First-principles data

r2SCAN+SOC predicts that N substituting for C (next to 2 Ti and 4 Zr) in ZrTi2C3 [I4/mmm] (1 in 15) has a D(E) averaged from about 0.4 eV below to about 0.4 eV above EF of 0.156 states/eV per atom. LDA gives a two-dimensional structure of zirconium disulfide (ZrS₂) [R-3m] (thickness 1 layer) a directionally averaged hole effective mass (harmonic mean) of 0.229 m_e. r2SCAN predicts that Ag₅Mg₄Zr (110) [P4/mmm] (4.5-Å-thick slab) has an E_vac − EF of 3.7 eV. DD-r2SCANH predicts that Bi substituting for Si in CuSiO3 [Pmma] (1 in 6) (remark: not the ground state) has a computed HOMO-LUMO gap of 2.583 eV, a net spin magnetisation per cell of 5 μ_B and a maximum spin magnetic moment on a single atom of 0.813 μ_B. HSE06 gives a neutral scandium vacancy (next to 1 C and 2 N) in CNSc₄ [P2/m] (24-site supercell, all Δμ = 0 relative to the elemental phases) (remark: doubtful: it includes the strain energy of another functional's geometry) a formation energy of 3.1 eV. r2SCAN gives Pd₂Pt₇ (0001) [P-31m] (13.5-Å-thick slab) a computed electronic band gap of 0.0 eV. PBEsol predicts that AlIrMo (100) [Imma] (13.7-Å-thick slab) has an E_vac − EF of 5.0 eV. r2SCAN+rVV10 gives Al₄Cu₂Ti (11-20) [R3m] (4.2-Å-thick slab) an E_vac − EF of 4.2 eV. r2SCAN gives the (001) surface of Fe2Al [I41/amd] (22.3 Å film) a surface energy of 1.8 J/m2. PBEsol gives substitutional germanium on the platinum site in Cu3Au-type Pt₃Sn (1 in every 24 substituted) a substitution energy of 1.4 eV. r2SCAN+D3(BJ) gives CdS₃Te₂Zn₄ (010) [Imm2] (8.1-Å-thick slab) a CBM depth below vacuum of 3.7 eV. r2SCAN predicts that trigonal lithium hexafluorozirconate (11-20) (10.0-Å-thick slab) has a mean nearest-neighbour (NN) spacing of 1.934 Å, a film thickness (nucleus to nucleus) of 8.742 Å and a minimum atomic pair distance r_min of 1.859 Å. r2SCAN gives a sheet of TeSe2 a computed largest energy gap near the Fermi level of 1.682 eV and a computed HOMO-LUMO gap of 1.682 eV. r2SCAN gives As₂Ca (010) [Pnma] (7.6-Å-thick slab) an ionisation energy of 4.1 eV. HSE06 predicts that a (111)-oriented slab of Ir₃Rh (slab thickness of about 9 Å) has a computed electronic band gap of 0.0 eV. PBEsol gives hcp rhodium [P6₃/mmc] a D(E) averaged from about 0.4 eV below to about 0.4 eV above EF of 1.654 states/eV per atom. PBEsol gives Al₃PdRh₂Zr₃ [P-62m] a lowest ω_opt(Γ) (< 0 if imaginary) of 113.4 1/cm. TM predicts that a neutral gold-on-antimony antisite defect (site 3 of 3) in Au₅Sb₃ [Pmm2] (32 atoms/cell) (remark: doubtful) has a D(E) averaged from about 0.4 eV below to about 0.4 eV above EF of 0.344 states/eV per atom. HISS gives Ag₂AuPd₅ [Pbam] a D(E) averaged from about 0.4 eV below to about 0.4 eV above EF of 0.519 states/eV per atom. LDA predicts that Hf₂Se₂Te₄Ti [C2/m] has a D(E) averaged from about 0.2 eV below to about 0.2 eV above EF of 0.303 states/eV per atom. r2SCAN predicts that Be₂SeTe [P-4m2] has a cell parameter a of 3.832 Å and a cell parameter along the c axis of 5.409 Å. HSE06 gives a neutral arsenic vacancy in As₂Na₂Th [P-3m1] (45-site supercell, all Δμ = 0 relative to the elemental phases) (remark: doubtful: it includes the strain energy of another functional's geometry) a formation energy of 3.9 eV. HISS predicts that Y8Sn5Bi [I-4] has a D(E) averaged from about 0.4 eV below to about 0.4 eV above EF of 0.603 states/eV per atom. PET-OMat-S (machine-learned potential) predicts that NiRh₄ [Immm] has a volume of 13 Å^3/atom. HSE06 predicts that a neutral titanium vacancy (13-fold site) in Al₂PTi₆ [P-62m] (54-site supercell, all Δμ = 0 relative to the elemental phases) (remark: doubtful: it includes the strain energy of another functional's geometry) has a formation energy of 3.1 eV. PBEsol gives Ca6Sn2NF [Fm-3m] a median optical transition energy of 1.914 eV. HISS gives a (11-20) film of FrCrSe2 (about 8 Å thick (on the ordered crystal's own axes), with Na for the outermost Fr) a maximum spin magnetic moment on a single atom of 3.283 μ_B. PBEsol gives a neutral zinc interstitial in MgSeTe₂Zn₂ [P3m1] (24-site supercell, all Δμ = 0 relative to the elemental phases) a formation energy of 1.9 eV. OFR2 gives Zr4AlN2 [Cmcm] a D(E) averaged from about 0.4 eV below to about 0.4 eV above EF of 0.414 states/eV per atom. PBEsol predicts that substitutional tantalum on the titanium site in CuTi₃ [Pm-3m] (1 in every 24 substituted) has a substitution energy of 0.1 eV. r2SCAN+D3(BJ) predicts that substitutional germanium on the bismuth site in AsBiCs₂Sr₂ [P4mm] (1 in every 4 substituted) has a net spin magnetisation per cell of 1 μ_B and a maximum spin magnetic moment on a single atom of 0.482 μ_B. LDA predicts that a neutral interstitial hydrogen atom in tetragonal germanium phosphide (32 atoms/cell) has a D(E) averaged from about 0.4 eV below to about 0.4 eV above EF of 0.255 states/eV per atom.